Calculated properties

Zr2ON2 [P1] by r²SCAN shifted to the HSE06 gap -> refractive index at 589 nm (at 47° from a) 2.67, refractive index at 589 nm (at 38° from c) 2.70, refractive index at 589 nm (at 29° from b) 2.73
C9H15NO7 [P2_1] by r²SCAN+rVV10 shifted to the HSE06 gap -> refractive index at 589 nm (at 42° from c) 1.57, refractive index at 589 nm (along b) 1.74, refractive index at 589 nm (at 47° from a) 1.80
Ba2BiScO5 [Cmc2_1] by r²SCAN shifted to the HSE06 gap with spin–orbit coupling -> refractive index at 589 nm (along a) 2.33, refractive index at 589 nm (along b) 2.21, refractive index at 589 nm (along c) 2.23
C14H24Cu2O22 [P-1] by r²SCAN+rVV10 shifted to the HSE06 gap -> refractive index at 589 nm (at 52° from b) 1.56, refractive index at 589 nm (at 24° from a) 1.64, refractive index at 589 nm (at 14° from c) 1.70